Simulation summary

The (001) surface plane of tetragonal Fe2AlSi3 (iron aluminum silicide) (space group No. 129) was studied in DFT-r2SCAN (remark: on (001), nearest to Al), where its activation barrier Ea for H2(ads) dissociation calculated with the r2SCAN functional equals 0.13 eV and its DFT-r2SCAN transition-state energy for bond cleavage in H2 equals -0.14 eV.
Within DFT-r2SCAN, the (001) surface plane of tetragonal GdZrP (gadolinium zirconium phosphide) (space group No. 139) is found to have an activation barrier Ea for H2(ads) dissociation calculated with the r2SCAN functional of 0.40 eV, a kinetic barrier to dissociative adsorption of H2 gas with the r2SCAN meta-GGA of 0.30 eV, a r2SCAN dissociative adsorption energy of H2 (adjacent fragments) of -1.03 eV, a DFT-r2SCAN transition-state energy for bond cleavage in H2 of 0.30 eV and an Ead (intact H2, r2SCAN) of -0.11 eV.